DFT-r2SCAN run on Ge₂Ni₂Sr in I4/mmm finished: average volume per atom = 17.8 Å³ per atom
PBEsol+SOC run on LiN₂U in I4₁/amd finished: net magnetization = 0.19 μB per atom
DFT-PBEsol run on Ir₄SrY in F-43m, zirconium dopant on an yttrium site (ZrY), 1 of 4 replaced finished: DOS within ~0.4 eV of E_F = 0.764 states/eV per atom
DFT-PBEsol run on BiPt₂Y₂ in P4/mbm, neutral yttrium-on-platinum antisite defect (YPt), supercell of 30 atoms (remark: doubtful) finished: DOS within ~0.4 eV of E_F = 0.489 states/eV per atom
DFT-HSE06 run on ordered In₀.₇₅Ga₀.₂₅P₀.₅As₀.₅ in R3m, silicon dopant on a phosphorus site (SiP) (site 4 of 4), 1 of 12 replaced finished: calculated maximum gap around the Fermi energy = 0.459 eV, calculated HOMO-LUMO gap = 0.000 eV
mBEEF run on HfTa5W6 in C2/m, neutral Ta vacancy (site 1 of 3), 24-atom cell, from the pure elements (remark: doubtful: it includes the strain energy of another functional's geometry) finished: ΔE_f = 5.44 eV
MS-B86bl run on AuFe₄Ti in F-43m, tungsten dopant on a titanium site (WTi), 1 of 4 replaced (remark: doubtful) finished: DOS within ~0.4 eV of E_F = 0.825 states/eV per atom, DOS spin polarization near E_F = -35.91 %, total spin moment m_s of the cell = 32.37 μ_B, largest local magnetic moment (spin contribution) = 2.417 μ_B
PET-OMat-S (machine-learned potential) run on ordered Mg₀.₂₅Cd₀.₇₅S₀.₂₅Te₀.₇₅ in R3m finished: lowest optical phonon frequency at Γ (imaginary shown as negative) = 23.21 cm^-1
DFT (LDA) run on ZnSe in Fm-3m finished: Poisson's ratio (Voigt–Reuss–Hill average) = 0.296, v_L (polycrystal) = 4.677 km/s, transverse acoustic velocity v_T in polycrystalline form = 2.516 km/s, Θ_D (elastic) = 319.6 K [measured: ZnSe (F-43m): longitudinal speed of sound = 4.27 km/s (298 K), transverse speed of sound = 2.46 km/s, Debye temperature = 270 K (calorimetric, T to 0 limit, from fit to heat capacity data); ZnSe (zinc blende, F-43m): Poisson's ratio = 0.28]
DFT-r2SCAN run on VNiGa in I4mm finished: a-axis length = 2.676 angstrom, lattice parameter c = 10.38 angstrom
DFT-r2SCAN run on AgAl₂CuTa₂ in Pm (remark: doubtful: the average over energy may be far from the value at the Fermi level itself, and can even change the other way) finished: DOS within ~0.4 eV of E_F = 0.571 states/eV per atom
DFT-PBEsol run on strontium scandate in Fd-3m, neutral vacant oxygen site (VO), supercell of 56 atoms finished: avg. 1NN radial relaxation around the defect (+ outward, − inward) = 0.063 angstrom, maximum change in position of a host atom = 0.113 angstrom
WC run on InSbSnS in R3m, Ga substituting for In, 1 in 8 (remark: doubtful: it includes the strain energy of another functional's geometry) finished: substitution energy = -0.02 eV
DFT-PBEsol run on Ba₃NSn in P6₃/mmc, neutral vacant tin site (VSn), 30-atom supercell, elemental reference states finished: ΔE_f = 0.88 eV
MACE-MPA-0 (machine-learned potential) run on AlIn₂N₃ in P6₃mc, germanium dopant on an aluminum site (GeAl), 1 of 8 replaced finished: substitution energy = 2.42 eV
SOGGA11 run on AuAg8In3 in P3m1, Cd substituting for Ag (site 7 of 8), 1 in 32 (remark: doubtful) finished: DOS within ~0.4 eV of E_F = 0.242 states/eV per atom